DFT results

| crystal | space group | system | theory | remark | result |
|---|---|---|---|---|---|
| Pt$_3$Pd$_5$ | I$\bar{4}$m2, no. 119 | - | PET-OMat-S (machine-learned potential) | - | elastic constant C44 71.78 GPa; Poisson's ratio (Hill average) 0.393; longitudinal speed of sound in a polycrystal 4.087 km/s; transverse speed of sound in a polycrystal 1.717 km/s; elastic Debye temperature 232.6 K |
| BaScIn$_2$O$_6$ | R$\bar{3}$, no. 148 | - | MACE-MPA-0 (machine-learned potential) | - | elastic constant C44 22.23 GPa; Poisson's ratio (Hill average) 0.324; longitudinal speed of sound in a polycrystal 4.921 km/s; transverse speed of sound in a polycrystal 2.512 km/s; elastic Debye temperature 331.2 K |
| Ba$_2$Pt$_2$Pd$_2$As$_3$ | I$\bar{4}$m2, no. 119 | with the lattice vectors of Ba$_2$Pt$_2$Pd$_2$P$_3$ | PET-MAD-S 1.6 (machine-learned potential) | - | elastic constant C44 39.28 GPa; Poisson's ratio (Hill average) 0.360; longitudinal speed of sound in a polycrystal 4.377 km/s; transverse speed of sound in a polycrystal 2.049 km/s; elastic Debye temperature 251.6 K |
| IrNiP | P4/nmm, no. 129 | - | MACE-MPA-0 (machine-learned potential) | - | elastic constant C44 44.74 GPa; Poisson's ratio (Hill average) 0.393; longitudinal speed of sound in a polycrystal 4.840 km/s; transverse speed of sound in a polycrystal 2.031 km/s; elastic Debye temperature 297.8 K |
| SnHg2STe2 | P-3m1 | - | PET-OMat-S (machine-learned potential) | - | elastic constant C44 6.95 GPa; Poisson's ratio (Hill average) 0.407; longitudinal speed of sound in a polycrystal 2.682 km/s; transverse speed of sound in a polycrystal 1.062 km/s; elastic Debye temperature 118.5 K |
| LiZrPt$_2$ | P4/mmm, no. 123 | with the lattice vectors of LiNbPt$_2$ | DFT (PBEsol) | - | elastic constant C44 93.20 GPa; Poisson's ratio (Hill average) 0.327; longitudinal speed of sound in a polycrystal 4.410 km/s; transverse speed of sound in a polycrystal 2.237 km/s; elastic Debye temperature 308.6 K |
| CsAuC2 | P42/mmc | - | PET-OMat-S+D3(BJ) (machine-learned potential) | - | elastic constant C44 0.44 GPa; Poisson's ratio (Hill average) 0.305 |
| K$_2$CuCoH$_6$ | P$\bar{3}$m1, no. 164 | - | MACE-MPA-0 (machine-learned potential) | - | elastic constant C44 6.80 GPa; Poisson's ratio (Hill average) 0.271; longitudinal speed of sound in a polycrystal 4.546 km/s; transverse speed of sound in a polycrystal 2.549 km/s; elastic Debye temperature 360.9 K |
| Ir$_2$Co$_5$ | R$\bar{3}$m, no. 166 | - | PET-OMat-S (machine-learned potential) | - | elastic constant C44 95.99 GPa; Poisson's ratio (Hill average) 0.268; longitudinal speed of sound in a polycrystal 5.326 km/s; transverse speed of sound in a polycrystal 2.998 km/s; elastic Debye temperature 430.7 K |
| TiCo2Al5 | I4/mmm | - | EAM (force field) | doubtful: it relaxed to a cell whose proportions differ from the given one's by over 8% | elastic constant C44 47.82 GPa; Poisson's ratio (Hill average) 0.296; longitudinal speed of sound in a polycrystal 5.561 km/s; transverse speed of sound in a polycrystal 2.996 km/s; elastic Debye temperature 400.9 K |
| Ta$_5$In$_2$C$_3$ | R$\bar{3}$m, no. 166 | - | PET-OMAD-S (machine-learned potential) | - | elastic constant C44 111.0 GPa; Poisson's ratio (Hill average) 0.280; longitudinal speed of sound in a polycrystal 4.804 km/s; transverse speed of sound in a polycrystal 2.655 km/s; elastic Debye temperature 362.0 K |
| V$_3$Ta$_2$Al | P4/mmm, no. 123 | with the lattice vectors of V$_3$W$_2$Al | PET-OMat-S (machine-learned potential) | - | elastic constant C44 61.00 GPa; Poisson's ratio (Hill average) 0.359; longitudinal speed of sound in a polycrystal 5.307 km/s; transverse speed of sound in a polycrystal 2.487 km/s; elastic Debye temperature 340.6 K |